Calculated properties

[r2SCAN+rVV10//rev-vdW-DF2] H2O* + Br* -> HBr* + OH* on Mo (111) (remark: the same calculation in rev-vdW-DF2 missed its lab check; the saddle is mainly another motion than the bond's breaking): barrier height from the separately adsorbed reactants = 1.67 eV
[RPBE//rev-vdW-DF2] reaction Co(iPr-amd)2* + O* → Co(CH3CH(CH2)NC(CH3)NCH(CH3)CH3)(iPr-amd)* + OH* on Co(0001), iPr-amd: N,N'-diisopropylacetamidinate (remark: the barrier may be far too high, as the path may not begin at the reactant's lowest pose): barrier height from the separately adsorbed reactants = 2.66 eV
[optB88-vdW//rev-vdW-DF2] the reaction MoO(OH)N* + H* → MoON* + H2O* on Mo/N-terminated β-Mo2N(001) (remark: the same calculation in rev-vdW-DF2 missed its lab check; the saddle is only one stage's, and another may be higher; DFT didn't follow the whole path): barrier height from the separately adsorbed reactants = 1.82 eV
[optB88-vdW//rev-vdW-DF2] I* + SiH4* → HI* + SiH3* on Si-terminated Mo3Si(110) (remark: the same calculation in rev-vdW-DF2 missed its lab check): barrier height from the separately adsorbed reactants = 1.59 eV
[r2SCAN+rVV10//rev-vdW-DF2] elementary step cyclo[C(CH2CH3)CH(O)CHCHCHCH]* + O* -> cyclo[C(CH2CH2)CH(O)CHCHCHCH]* + OH* on the Ru(10-11) surface (remark: the same calculation in rev-vdW-DF2 missed its lab check): barrier height from the separately adsorbed reactants = 1.39 eV
[r2SCAN+rVV10//rev-vdW-DF2] NH3* + O* -> NH2* + OH* on Cu (111) (remark: the same calculation in rev-vdW-DF2 missed its lab check; a lower minimum lies just before the saddle): barrier height from the separately adsorbed reactants = 0.48 eV
[RPBE//rev-vdW-DF2] the reaction cyclo[CH(O)CH2CHCHCHCH]* + O* → cyclo[CH(O)CHCHCHCHCH]* + OH* on Rh(111) (remark: a lower path, on which other bonds change too, may exist): barrier height from the separately adsorbed reactants = 1.36 eV
[rev-vdW-DF2] reaction Ir(MeCp)(cod)* + H* → Ir(cod)* + MeCpH* on Ir(111), MeCpH: 1-methylcyclopentadiene, cod: 1,5-cyclooctadiene (remark: this method missed its lab check; the saddle is only one stage's, and another may be higher; DFT didn't follow the whole path): barrier height from the separately adsorbed reactants = 0.78 eV
[rev-vdW-DF2] reaction TiCpCl3* + Al* → TiCpCl2* + AlCl* on Al-terminated γ-TiAl(110) (remark: this method missed its lab check): barrier height from the separately adsorbed reactants = 0.22 eV
[RPBE//rev-vdW-DF2] ScI3_ads + Al_ads → ScI2_ads + AlI_ads on (Al,Sc)-terminated Al3Sc(111): barrier height from the separately adsorbed reactants = 0.64 eV
[rev-vdW-DF2] the reaction NH3* + I* → NH2* + HI* on Co/Si-terminated CoSi(100) (remark: this method missed its lab check): barrier height from the separately adsorbed reactants = 1.35 eV
[optB88-vdW//rev-vdW-DF2] the reaction TaI5* + AlCl2* → TaI4* + AlCl2I* on Al-terminated Al3Ta(110) (remark: the same calculation in rev-vdW-DF2 missed its lab check; a lower minimum lies just before the saddle; the top lies below the separated reactants or products): barrier height from the separately adsorbed reactants = -0.15 eV
[RPBE//rev-vdW-DF2] reaction of an adsorbed chlorine atom with SiH4* to produce surface-bound SiH3 and HCl species on the Si-terminated C49-TiSi2(021) facet (unit cell with a < c < b) (remark: DFT didn't follow the whole path): barrier height from the separately adsorbed reactants = 0.91 eV
[rev-vdW-DF2] the reaction Pt(CH3)2* + H* → Pt(CH3)* + CH4* on Pt(111) (remark: this method missed its lab check): barrier height from the separately adsorbed reactants = 0.84 eV